DFT results

transition-state theory on r2SCAN+rVV10 (no better than guessing on published processes) predicts that the initial uptake of WCl5 with no inhibitor on bare TiN(100) versus amorphous Al2O3 with 7.2 OH per nm² (precursor at 10 Pa) (remark: this method missed its lab check on sticking probabilities; first steps on ideal surfaces, not a film's selectivity; one patch of a glass that a learned potential made; the slab has a lower form; this approach missed its lab check on selectivity; uptake on TiN(100) may be too high) has a log10 of the uptake rate on TiN(100) over that on Al$_{2}$O$_{3}$ at 250 °C of 0.0, a log10 of the uptake rate on TiN(100) over that on Al$_{2}$O$_{3}$ at 400 °C of 0.0 and a log10 of the uptake rate on TiN(100) over that on Al$_{2}$O$_{3}$ at 550 °C of 0.0.